rev-vdW-DF2 run on Mo(cyclo[CCHCHCHCH]) adsorbed on Si-terminated tetragonal MoSi2(112) finished: shortest Mo-Si distance (adsorbate Mo, surface Si) = 2.51 Å, minimum Mo-Mo bond length between adsorbate and surface = 3.23 Å, shortest C-Si distance (adsorbate C, surface Si) = 1.90 Å, longest Mo-C bond length in the adsorbate = 2.38 Å, longest intra-adsorbate C-C bond length = 1.46 Å